Calculated properties

gas-phase ligand-exchange reaction GeCl$_{4}$ + BBr$_{3}$ → GeBrCl$_{3}$ + BBr$_{2}$Cl by ωB97X-D3(BJ) -> internuclear separation of the reacting Ge–Cl bond in the first reactant 2.11 angstrom, first-reactant Mayer bond order for the Ge–Cl bond that undergoes reaction 1.12, net charge on the Ge atom in reactant 1 by Hirshfeld partitioning 0.42 e, second reactant's reacting B–Br bond length 1.89 angstrom, Mayer bond order of the second reactant's reacting boron–bromine bond 1.38, Hirshfeld charge on B in the second reactant 0.09 e
wurtzite AlN (space group P63mc), Tc on Al's site, charge +1, spin 1/2, about Cs symmetry, nucleus: Al with 4 N at 1.87 to 1.92 Å, 2.97 Å from the atom with the most spin, mean of 2 alike by PBEsol on HSE06 geometries (remark: the isotropic part lacks core polarization) -> isotropic ²⁷Al HFCC 8.24 MHz, ²⁷Al dipolar hyperfine coupling b (A$_{∥}$ = a$_{iso}$ + 2b) 0.96 MHz
tetragonal (P42/nmc) phase of ZrO$_{2}$ doped with Al on 12.5% of cation sites, with 3.12% of the O sites vacant for charge compensation, Zr$_{28}$Al$_{4}$O$_{62}$ SQS supercell, one configuration, matched to the polar phase's (111) plane at -2% biaxial strain, own lowest-energy orientation by DFT-LDA (remark: not checked against measurements; the tetragonal cell is distorted, and is tetragonal only on average) -> shortest cell edge in the pseudocubic setting 4.992 angstrom, intermediate pseudo-cubic cell parameter 5.027 angstrom, largest pseudocubic lattice parameter 5.086 angstrom
AlHCl adsorbed on the Al/Ru termination of RuAl(110) by RPBE//rev-vdW-DF2 (remark: the same calculation in rev-vdW-DF2 missed its lab check) -> E$_{form}$ (ref. Al(s), HCl(g)) -2.91 eV
InGaZnO$_{4}$ (space group #10), substitutional cobalt impurity at the gallium site, Ga and Zn ordered in rows, charge -1, spin 3/2, about Cs symmetry, nucleus: Ga with 5 O at 1.85 to 2.20 Å, 3.31 Å from the atom with the most spin, mean of 2 alike by r²SCAN on HSE06 geometries (remark: the sign means little, as η is near 1) -> ⁶⁹Ga quadrupolar coupling constant C$_{Q}$ -15.2 MHz
gas-phase DEA of PtF(acac) releasing the acac⁻ anion and neutral PtF, acac: acetylacetonato by r²SCAN-D4//ωB97X-D3(BJ) (remark: not checked against measurements) -> thermochemical threshold E$_{th}$(0 K) 1.47 eV
bare MgO(100), band of the symmetric Si-C stretch of CH3 bonded to Si (mixed with the Si-C stretch of CH3 bonded to Mg and Si; one mode per cell) at the reacting site after the step SiMe3(NMe2) → SiMe3* + NMe2*, 1.4 nm² cell by rev-vdW-DF2 (remark: the product may have lower forms) -> d$_{avg}$ of the bonds involved in the stretching mode 1.881 angstrom
Ag (space group Fm-3m), Cd on Ag's site by PBEsol on r²SCAN geometries (remark: not checked against measurements) -> solution energy of Cd relative to bulk Cd -0.35 eV
amorphous multicomponent oxide with In, Ga and Zn cations in a mole ratio of 3:1:2, Zn atom (bonded to 4 O; 2.75 Å from the defect) at interstitial H (charge -1; as a hydroxyl; nearest metals Ga at 2.6 Å, In at 2.7 Å, In at 2.7 Å, Zn at 2.8 Å and Zn at 2.8 Å) by r²SCAN (remark: not checked against measurements; a learned potential made the glass; metals trap two of the electrons, and in HSE06 such forms are almost never as stable as charge +1; includes a lasting rearrangement of the glass; without the cell's charged background, about 0.2 eV higher per unit of positive charge; with the core hole its sign may differ) -> initial-state ΔBE(Zn 1s) vs. the Zn mean in the defect-free film 0.24 eV, defect-induced initial-state shift in the Zn 1s binding energy of the same atom 0.22 eV
gas-phase silylation W((CH3)3CN)2(N(CH3)2)2 + Si2H6 → W((CH3)3CN)2(N(CH3)2)(SiH3) + SiH3N(CH3)2 by ωB97M-V//ωB97X-D3(BJ) (remark: not checked against measurements) -> enthalpic barrier at 298 K from infinitely separated reactants along the singlet reaction path 73.5 kJ mol⁻¹
zinc-blende SiC, substitutional rhenium impurity at the carbon site, relaxation time approximation at 300 K, 1 × 10²⁰ defects per cm³ in the +1 charge state, 2 unpaired spins each, rhenium relaxed off the lattice site, excluding scattering by free carriers by r²SCAN + T-matrix and Boltzmann transport (remark: this method missed its lab check on dopants that give free carriers; the defect's scattering is probably a little low; leaves out scattering by the defect's spin or reorientation) -> frequency below which phonons contribute 50% of κ$_{L}$ 2.1 THz, phonon mean free path at 50% cumulative thermal conductivity 570 nm
initially clean anatase TiO$_{2}$(001) after adsorption of 7.0 HF/nm², reaction HF(g) → HF(surface, split or whole), surface unit cell of 1.28 nm² by rev-vdW-DF2//r²SCAN+rVV10 (remark: not checked against measurements; a rebuilt layer, which a real surface needn't reach; the starting surface has a lower form) -> avg. reaction energy, zero to current coverage -1.47 eV, average reaction energy from 5.5 per nm² to this coverage -1.00 eV
amorphous multicomponent oxide with In, Ga and Zn cations in a mole ratio of 1:1:4, Zn atom (neighbours O at 1.95, 2.00, 2.00 and 2.13 Å; H at 1.86 Å; nearest metal Zn at 2.95 Å; 1.86 Å from the defect) at interstitial H (charge -1; as H on metal; nearest metals Zn at 1.9 Å, In at 1.9 Å, Zn at 2.2 Å, Zn at 2.5 Å and Zn at 3.2 Å) by LAK ΔSCF on r²SCAN geometries (remark: not checked against measurements; a learned potential made the glass; usually not the lowest form at this charge; includes a lasting rearrangement of the glass; without the cell's charged background, about 0.2 eV higher per unit of positive charge) -> Zn 2p core-level binding energy shift relative to the Zn average in the defect-free film -0.25 eV
TiN(111) with NH adsorbed at 100% of the lattice positions that the next N atoms would occupy, Cl atom (in BCl2; bonded to B; accepting 2 H bonds from N; one of 2 alike) of the adsorbed product of the step N-H* + BCl3 → N-BCl2* + HCl, surface concentration Γ = 1.08 nm⁻² by RPBE ΔSCF on r²SCAN+rVV10 geometries (remark: its lab check passed, but had no case like this; an idealized termination; the product may have lower forms; the hole is probably overscreened in this small cell) -> Cl 2p3/2 binding energy (referenced to the Fermi level, calibrated to one measured line) 200.16 eV
β-Ga2O3 (space group C2/m), C on O's site next to a vacancy of O, on the O site with 3 Ga neighbours at a mean 1.91 Å and the O site with 4 Ga neighbours at a mean 2.01 Å, net spin 1 μB at charge +1 and 0 μB at charge 0, in a metastable form at charge 0 by DD-r²SCAN (remark: one charge is never the lowest (negative U); the host also self-traps holes; such barriers missed their lab check, and real ones can be far lower) -> nonradiative hole capture barrier in the Marcus approximation, charge state 0 before capture 2.26 eV
unsupported (11$\bar{2}$0)-oriented slab of 7 cation layers from the P-3m1 hexagonal polymorph of La$_{2}$O$_{3}$, indexing cell: 3.9 × 3.9 × 6.1 Å, adsorbates: none by r²SCAN+rVV10 (remark: not checked against measurements; the k-mesh can miss a band edge) -> ionisation potential averaged over the two faces 4.08 eV, χ (mean of both faces) 0.92 eV, computed band gap E$_{g}$ (counting any surface states) 3.16 eV
Sn-O bond breaking by HF$_{2}$⁻(aq) in SnO$_{2}$ modeled as a Sn(OH)$_{3}$-OSn(OH)$_{3}$ cluster, with 2 extra explicit water molecules and 1 M etchant, route where the new group first attaches to the metal by ωB97M-V/C-PCM//B3LYP-D4 (remark: this method missed its lab check; the metal has fewer neighbors than in many solids, so may react far more easily than its film; the metal may hold too few waters; ωB97M-V's barriers on metals are below measured ones; forms with a further bridge, which can be much lower, were left out) -> free energy of activation ΔG$_{act}$ (25 °C, max. rise from reactants or any prior minimum) 53.0 kJ mol⁻¹, log10 of the Eyring rate constant per bond (s⁻¹) at 25 °C and 1 M etchant 3.5
amorphous multicomponent oxide with In, Ga and Zn cations in a mole ratio of 3:2:1, In atom (with a share of the trapped electrons; neighbours O at 2.12, 2.20, 2.21 and 2.34 Å; nearest metal Ga at 2.69 Å; 4.77 Å from the defect) at interstitial H (charge -1; as a hydroxyl; nearest metals Ga at 2.3 Å, In at 2.5 Å, Ga at 2.5 Å, In at 2.6 Å and In at 2.9 Å) by r²SCAN (remark: not checked against measurements; a learned potential made the glass; metals trap two of the electrons, and in HSE06 such forms are almost never as stable as charge +1; includes a lasting rearrangement of the glass; without the cell's charged background, about 0.2 eV higher per unit of positive charge; with the core hole its sign may differ) -> initial-state ΔBE(In 1s) vs. the In mean in the defect-free film 0.32 eV, defect-induced initial-state shift in the In 1s binding energy of the same atom 0.17 eV
ZrSiO4 (space group I41/amd), N on O's site next to Y on Zr's site, in its lowest form at each charge by DD-r²SCAN (remark: the pair may not be bound; not checked against measurements) -> (0/-) CTL above the VBM 2.70 eV, rate of change with pressure of E$_{T}$ − E$_{V}$ for the (0/-1) level 0 meV/GPa, pressure coefficient of the depth of the (0/-1) charge transition level below the conduction band edge 26 meV/GPa
α-Al$_{2}$O$_{3}$(0001), initially bare, with O replaced by 2 Cl at 5.1 per nm², recoil ejection of AlCl from the surface, kick along the outward normal to the group fragment of 1 Al and 1 Cl as a whole with ligands that it shared with its neighbours, which has 2 Al-O, 2 Al-Cl and 1 Cl-Al bonds to the surface and whose Al lies 4.32 Å below the highest atom, 1.37 nm² cell at 0 K, one trajectory after a recoil of 9.972 eV, the departing fragment being the kicked atoms with any ligands that hung on them, less any that have broken away by r²SCAN molecular dynamics (remark: may be off, as the trajectory didn't conserve energy well) -> F$_{max}$, restoring force on the departing fragment 6.71 eV/Å, rise of the departing fragment at the peak restoring force 4.49 angstrom
(111)-oriented BaF$_{2}$ surface, reaction Ba* + 2 F* + PMe3(g) → Ba vacancy + BaF2(PMe3)(g) at a top Ba atom (originally bonded to 7 F), surface unit cell of 1.48 nm² by r²SCAN+rVV10 (remark: not checked against measurements) -> ΔE$_{rxn}$ per atom removed (overall reaction) 5.34 eV
the gas-phase ligand exchange TiHF3 + BH3 → TiH2F2 + BH2F by collision-limit rate theory on ωB97M-V//ωB97X-D3(BJ) (remark: not checked against measurements; no saddle was found, and the real rate may be far lower; the pair may be trapped as a complex) -> log10 P$_{rxn}$ per collision (upper limit, 100 °C, high-P limit) -8.1, log10 P$_{rxn}$ per collision (upper limit, 200 °C, high-P limit) -6.2, log10 P$_{rxn}$ per collision (upper limit, 300 °C, high-P limit) -5.0, log10 P$_{rxn}$ per collision (upper limit, 400 °C, high-P limit) -4.1
a single Hf adatom at an A step (with a square microfacet) of Rh(111) by transition-state theory on PBEsol (remark: the same calculation in r2SCAN+rVV10 missed its lab check on barriers) -> hop frequency per pathway for crossing the descending step at 25 °C 2.3e-05 s⁻¹, hop frequency per pathway for crossing the descending step at 100 °C 0.057 s⁻¹, hop frequency per pathway for crossing the descending step at 250 °C 420 s⁻¹, hop frequency per pathway for crossing the descending step at 400 °C 58000 s⁻¹
anion-substituted WZ GaN ([P] = 8.33% of anions), no applied stress or strain, modeled with a Ga$_{48}$P$_{4}$N$_{44}$ cell by DFT-LDA (remark: not checked against measurements) -> v$_{L}$ along c at constant D 7.95 km/s